Calculations on a freestanding sheet of ordered W₀.₅Mo₀.₅S₀.₅Se₁.₅ [P2₁/m, monoclinic] (number of layers: 1) with r²SCAN+D3(BJ)-ATM yield an effective mass of electrons of 0.42 mₑ.

With optB88-vdW, we obtain for Cu₂CrS₄ (copper chromium sulfide) [I4̄2m, tetragonal] (remark: doubtful: the gap is so narrow that the bands may be inverted) an effective mass of electrons of 1.41 mₑ.

With rev-vdW-DF2, we obtain for CsPdO6I [P312] an effective mass of electrons of 2.00 mₑ.

Calculations on delta-Y₄Zr₃O₁₂ with r2SCAN meta-GGA yield an effective mass of electrons of 0.99 mₑ.

Calculations on CsTaP₂O₈ [C2/m, monoclinic] with DFT-LDA yield an effective mass of electrons of 0.99 mₑ.

Calculations on Sn2PtS6 [C2/m] with HSE06+D3 yield an effective mass of electrons of 0.45 mₑ.

Calculations on beta-CuCNS [R3m] with DFT (PBEsol) yield an effective mass of electrons of 1.31 mₑ.

Calculations on CsRb₂Ag₃As₂ (cesium rubidium silver arsenide) [R3̄m, rhombohedral] with DFT (PBEsol) yield an effective mass of electrons of 0.28 mₑ.

Calculations on Cs2NaLiGe2F12 [C2] with AM05 yield an effective mass of electrons of 0.66 mₑ.

Calculations on Ga2TeS [C2/m] with HISS yield an effective mass of electrons of 0.30 mₑ.

Calculations on a freestanding sheet of SbAt₃ [R3̄, rhombohedral] (number of layers: 1) with optB88-vdW yield an effective mass of electrons of 0.28 mₑ.

Calculations on a freestanding sheet of nickel dioxide (NiO₂) [R3̄m, rhombohedral] (4-layer-thick film) with HSE06+D3 yield an effective mass of electrons of 0.75 mₑ.

Calculations on a freestanding sheet of ordered BiSbS₁.₅Te₁.₅ [Pm, monoclinic] (number of layers: 1) with DFT-LDA yield an effective mass of electrons of 0.14 mₑ.

Calculations on a freestanding sheet of boron monoselenide (BSe) [P3̄m1, trigonal] (number of layers: 1) with rVV10 yield an effective mass of electrons of 0.35 mₑ.

With HSE06+D3(BJ), we obtain for ThNAt [P4/nmm, tetragonal] an effective mass of electrons of 0.64 mₑ.

Calculations on Mg₂Hg₄SeS₅ [P1, triclinic] with r2SCAN meta-GGA yield an effective mass of electrons of 0.10 mₑ.